Within DFT (r2SCAN), OsSi in #221 (remark: not checked against measurements) is found to have an area-normalized bulk ballistic conductance G_bal/A along [011] at 300 K of 0.457 ×10¹⁵ S/m².

Within PBEsol + non-self-consistent spin-orbit coupling on rescaled r²SCAN geometries, Re in P63/mmc (remark: not checked against measurements) is found to have an area-normalized bulk ballistic conductance G_bal/A along [2-1-10] at 300 K of 0.973 ×10¹⁵ S/m².

Within DFT (r2SCAN), HfN in #225 (remark: not checked against measurements) is found to have an area-normalized bulk ballistic conductance G_bal/A along [110] at 300 K of 1.15 ×10¹⁵ S/m².